Q: What does HSE06 ΔSCF on r2SCAN+rVV10 geometries give for a B atom (bonded to 3 Cl, and to O of the surface) of intact adsorbed BCl3 on α-cristobalite SiO2(101) with 4.9 single silanols per nm² (coverage 0.61 per nm²) (remark: its lab check passed, but had no case like this)?
A: The BE(B 1s) relative to E$_{vac}$ of the surface prior to adsorption (single-line experimental calibration) is 198.87 eV.